Formula	Case	Method	Remark	Result
a free-standing (-101) film of 8 cation layers cut from monoclinic (P21/c) ZrO2	at -3% biaxial strain, bare	r²SCAN+rVV10	the same calculation in HSE06 missed its lab check; the k-mesh can miss a band edge	IP (bulk VBM, average of both sides) 6.82 eV
vacuum-separated HfO<sub>2</sub> (111) slab containing 6 cation layers and constructed from the monoclinic structure (space group P21/c)	pristine surface	r²SCAN+rVV10	the same calculation in HSE06 missed its lab check; the k-mesh can miss a band edge	IP (bulk VBM, average of both sides) 7.38 eV
freestanding (011)-oriented Hf<sub>0.5</sub>Zr<sub>0.5</sub>O<sub>2</sub> thin film 6 cation layers thick, cut from the ferroelectric orthorhombic Pca2_1 phase	c as the polar axis, Hf layers alternating with Zr layers, 37 Å² surface cell with 3 H<sub>2</sub>O added to each side and 1 H⁺ removed from the positive side and placed on the negative side	r²SCAN+rVV10	the same calculation in HSE06 missed its lab check; some molecules are loosely bound and turn easily; sensitive to the arrangement of H; the k-mesh can miss a band edge	ionisation energy I from bulk E<sub>v</sub> at the surface with positive bound charge 6.44 eV; ionization energy (IE) from the bulk VBM at the face with negative polarization charge 6.73 eV